Simulation summary

| Formula | Space group | System | Functional | Remark | Result |
|---|---|---|---|---|---|
| ferroelectric orthorhombic HfO2 | - | tantalum replacing hafnium adjacent to hydrogen at an interstitial site, charge -1, spin 1/2, about C1 symmetry, nucleus: O with 1 Ta at 2.13 Å and 3 Hf at 2.19 to 2.25 Å, 2.13 Å from the atom with the most spin | HSE06 | the electron may be partly the host's own | oxygen-17 hyperfine interaction tensor eigenvalue closest to zero 4.22 MHz; ¹⁷O A-tensor eigenvalue of intermediate magnitude 5.85 MHz; ¹⁷O principal hyperfine coupling constant (largest in magnitude) -7.99 MHz; core-polarization contribution to the ¹⁷O isotropic hyperfine coupling constant 1.83 MHz |
| ZrSi2 | Cmcm, No. 63 | unsupported Ø 0.42 nm nanowire with [100] axial orientation, made, 3 atoms per repeat, as ZrSi2 | RPBE on rescaled r2SCAN geometries | another spin state competes | largest local magnetic moment on any atom 0.73 μ_B; minimum local magnetic moment (negative if antiparallel to the largest) -0.01 μ_B; summed site magnetic moments Σm_i per 3-atom cell 0.73 μ_B |
| AlTiN2 | I41/amd, No. 141 | Cl bound to the Al vacancy, Cl next to 6 N and 3 Ti and 1 Al, one Ti atom moved from its own site to a site of Al, including the vacancy's formation, Cl taken from HCl with release of H2, removed Al referred to the pure element | PBEsol on rescaled r2SCAN geometries | not checked against measurements | energy of solution ΔE_sol (ZPE not included) 7.79 eV; solution energy including r2SCAN zero-point energy 7.81 eV |
| β-Si3N4 | P63/m | C on Si's site next to Hf on Si's site, net spin 0 μB at charge 0 and 1 μB at charge -1 | HSE06 | such values missed their lab check | lattice relaxation energy in charge state 0, starting from the relaxed structure of charge state -1 1.04 eV; mean number of phonons emitted (Huang–Rhys factor) on relaxing in charge state 0 from the charge -1 geometry 18; effective vibrational quantum ħΩ at charge 0 along the generalized coordinate Q between charge states 0 and -1 50 meV; lattice relaxation energy in charge state -1, starting from the relaxed structure of charge state 0 0.78 eV; mean number of phonons emitted (Huang–Rhys factor) on relaxing in charge state -1 from the charge 0 geometry 15; effective vibrational quantum ħΩ at charge -1 along the generalized coordinate Q between charge states 0 and -1 44 meV |
| α-Al2O3 | R-3c | Mg on Al's site next to N on O's site, charge 0, spin 1, about C1 symmetry, nucleus: Mg with 5 O at 1.90 to 2.13 Å and 1 N at 2.30 Å, part of the defect, 2.3 Å from the atom with the most spin | r2SCAN on HSE06 geometries | - | ²⁵Mg quadrupolar coupling constant CQ 7.76 MHz; spin density integrated over the atom's Voronoi cell 0.016 electrons |
| O3* → O2* + O* on Ru(10-15) precovered with 2.2 tmm nm⁻² | - | 1.35 nm² cell, tmm: trimethylenemethane | harmonic transition-state theory on RPBE//rev-vdW-DF2 | the layer has a lower arrangement that the search missed; the layer rearranges into a higher form than its reference, and a lower one may exist; the search may have missed a lower arrangement of the layer; the barrier may be far too high, as the top wasn't joined to the reactant; any barrier to entering the layer is left out; no saddle, as the path falls straight to the products; further bonds break past the saddle | log10(reaction probability per collision from the gas) at 300 °C, site blocking by the layer ignored 0.0 |
| α-quartz SiO2 | - | sulfur replacing oxygen adjacent to tin replacing silicon, net spin 0 μB at charge +2 and 1 μB at charge +1, in a metastable form at charge +1 | HSE06 | it has rearranged away from the named sites; one charge is never the lowest (negative U) | ΔQ (+2/+1) 7.97 amu^½ Å; maximum atomic displacement between charge states +2 and +1 0.73 angstrom |
| bare Pd(111) | - | surface Pd atom (bonded to 9 Pd, and to O of the adsorbate; level with the adsorbate-free surface's top heavy atom; one of 3 alike) beside reacted H2O2 (split into 2 × OH (on Pd)), coverage 0.95 per nm² | r2SCAN+rVV10 | other products may be lower | d_min(Pd–Pd) 2.69 angstrom; longest Pd–Pd bond length 2.84 angstrom; Pd–O(ads) bond length 2.07 angstrom |